First-principles data

We ran r²SCAN with HSE06 band edges on a missing magnesium atom in beta-MgSO4 and found that its zero phonon line (electron capture at charge -1) is 5.11 eV, its relaxation energy (electron capture at charge -1) is 1.84 eV, its mean phonon energy (electron capture at charge -1) is 93 meV, its lower bound on the Huang Rhys factor (electron capture at charge -1) is 19.8, its classical barrier to nonradiative capture (electron capture at charge -1) is 1.45 eV and its emission peak if radiative (electron capture at charge -1) is 3.27 eV.
We ran r²SCAN with HSE06 band edges on a missing phosphorus atom in ZnSiAsP (space group Cc) and found that its zero phonon line (hole capture at charge -1) is 0.91 eV, its relaxation energy (hole capture at charge -1) is 0.15 eV, its mean phonon energy (hole capture at charge -1) is 29 meV, its lower bound on the Huang Rhys factor (hole capture at charge -1) is 5.2, its classical barrier to nonradiative capture (hole capture at charge -1) is 0.97 eV and its emission peak if radiative (hole capture at charge -1) is 0.76 eV.